Formula, Space group, Case, Functional, Remark, Result, measured
ZnGa₂S₄, No. 227, -, HSE06, -, theoretical smallest direct gap 2.516 eV, -
ZrTa₂Si₆, No. 21, -, PET-OMat-S (machine-learned potential), -, shear modulus (Hill average) 116.5 GPa; Young's modulus (Hill average) 281.8 GPa; Poisson's ratio (Hill average) 0.209; longitudinal speed of sound in a polycrystal 6.502 km/s; transverse speed of sound in a polycrystal 3.944 km/s; elastic Debye temperature 522.6 K, -
antiperovskite Y₃InC, -, -, PBEsol, -, lowest optical phonon at the zone centre (negative if imaginary) 99.86 cm⁻¹, -
AuGaH₄, No. 65, -, revPBE, -, theoretical band gap 0.00 eV, -
La₃ScO₆, No. 146, -, MACE-MPA-0 (machine-learned potential), without LO-TO splitting, highest zone-center phonon frequency 522 cm⁻¹, -
AgCuBr2, R3m, +1.5% uniaxial strain along [0001], PBE, -, volume 27.0 Å³ per atom, -
PdCoB₂, No. 119, -, PET-OMat-S (machine-learned potential), -, lowest optical phonon at the zone centre (negative if imaginary) 102.5 cm⁻¹, -
InVSe₄, No. 14, uniaxial [010] strain of -1%, PBEsol, -, "density of states within about 0.4 eV of the Fermi level 0.529 states/eV per atom; spin polarisation near the Fermi level 12.62 %; largest spin moment on one atom 1.458 μB; energy relative to the unstrained cell 0.825 meV/atom; uniaxial stress, positive in tension -1.204 GPa", -
CoIn₃, No. 136, biaxially strained by -1.5% in the (001) plane, PBEsol, -, strain normal to the (001) plane 1.518 %, -
ZrSSe, No. 164, -, LDA, doubtful, density of states within about 0.2 eV of the Fermi level 0.282 states/eV per atom, -
MgMnOS, Cm, +3.6% uniaxial strain along [100], PBEsol, -, net magnetic moment 0.00 μB per atom, -
Cd₃CoNiO₆, No. 167, -, PBE+U, -, lattice constant a 9.675 Å; lattice constant c 10.24 Å, -
BaSbBr, No. 69, -, revPBE+D3(BJ), -, theoretical band gap 0.00 eV, -
MoReSe4, -, "sheet, +0.8% uniaxial strain in its plane, at right angles to a shortest lattice vector", SevenNet-0 (machine-learned potential), -, "energy relative to the unstrained cell 0.294 meV/atom; uniaxial stress, positive in tension 0.369 N/m", -
InAuSb2, P-4m2, -, PBE, -, elastic constant C13 42.00 GPa; elastic constant C33 48.14 GPa; elastic constant C44 8.26 GPa; Poisson's ratio (Hill average) 0.429; longitudinal speed of sound in a polycrystal 2.773 km/s; transverse speed of sound in a polycrystal 0.976 km/s, -
CsInCl₂, No. 63, -, optB88-vdW, -, mean electron effective mass 0.87 electron masses, -
Bi₂Te₂Se, -, "freestanding sheet, +2.4% in-plane biaxial strain", r²SCAN+D3(BJ), -, "energy relative to the unstrained cell 8.237 meV/atom; mean in-plane stress, positive in tension 1.822 N/m", -
BaSrFeBiSe₆, No. 216, pressurized to 1 GPa, PBE, -, net magnetic moment 0.31 μB per atom, -
PdAu₄Cu₃Sn₄, No. 12, pressurized to 6 GPa, LDA, -, volume 16.7 Å³ per atom, -
SnZn₃O₄, No. 8, -, HSE06@PBE, -, theoretical band gap 1.54 eV, -
LaNaO₂, No. 166, -, PET-OMAD-S (machine-learned potential), -, lowest optical phonon at the zone centre (negative if imaginary) -123.7 cm⁻¹, -
CuPt-ordered AlGaAs₂, No. 160, -, PBE+D3(BJ), -, theoretical band gap 0.71 eV, -
NiAs₂, No. 205, at the lattice parameters of PtAs₂, PET-OMAD-S (machine-learned potential), -, longitudinal speed of sound in a polycrystal 4.260 km/s; transverse speed of sound in a polycrystal 2.437 km/s; elastic Debye temperature 308.1 K, -
Mg₂ZnO₃, No. 164, uniaxial [0001] strain of +0.8%, PBEsol, -, volume 9.5 Å³ per atom, -
Pd₂Pt₂GeSi, No. 187, -, PBEsol, -, volume 14.4 Å³ per atom, -
SnWO₅, No. 9, uniaxial [010] strain of -1%, HSE06@PBE, -, theoretical band gap 3.44 eV, -
PbIn₂Te₄, -, freestanding sheet, r2SCAN, -, electron affinity 5.34 eV, -
GaTe, -, "freestanding sheet, -1% in-plane biaxial strain", LDA, -, ionization potential 5.05 eV, -
Ru3Ir5, Amm2, +2.4% biaxial strain in the (001) plane, LAK, "doubtful: the k-mesh, or the interpolation on it, may be too coarse", density of states within about 0.2 eV of the Fermi level 1.005 states/eV per atom, -
alpha-CsPbI₃, -, pressurized to 1 GPa, PET-OMat-S (machine-learned potential), without LO-TO splitting, highest zone-center phonon frequency 84 cm⁻¹, -
HfZrTi₂O₈, No. 12, uniaxial [001] strain of -2.25%, PBEsol, -, theoretical band gap 2.11 eV, -
tetragonal NaNbO3, P4/mbm, -, PBE, -, lattice constant a 5.536 Å; lattice constant c 3.982 Å; density 4.460 g/cm³; mean distance to the nearest neighbour 2.102 Å; shortest distance from Na to its first shell of neighbours 2.544 Å; longest distance from Na to its first shell of neighbours 3.066 Å, "a = 5.564, c = 3.943 Å (phase II, tetragonal, 873 K); NaNbO3 (natroniobite): density = 4.4 g/cm³ (natural mineral)"